Simulation summary

According to PBEsol+DMFT, Cr6In6P2N (C2/m, monoclinic) has a largest paramagnetic-state d-shell local moment at long times of 3.134 μB and an instantaneous d-shell moment (maximum over sites) of 3.463 μB.
According to PBEsol+DMFT, Cr2Ir3Cu (P4/mmm, tetragonal) has a largest paramagnetic-state d-shell local moment at long times of 0.397 μB, an instantaneous d-shell moment (maximum over sites) of 2.053 μB and a mass enhancement factor of 1.241.
At the PBEsol+DMFT level, HfTiCoIn (P4mm, tetragonal) (+2% uniaxial strain along [110], other dimensions held) shows a largest paramagnetic-state d-shell local moment at long times of 0.437 μB, an instantaneous d-shell moment (maximum over sites) of 1.647 μB and a mass enhancement factor of 1.359.
At the PBEsol+DMFT level, FeMg6Ge2 (P-62m, hexagonal) (-3% biaxial strain in the (11-20) plane) shows a largest paramagnetic-state d-shell local moment at long times of 1.591 μB, an instantaneous d-shell moment (maximum over sites) of 2.092 μB and a mass enhancement factor of 3.882.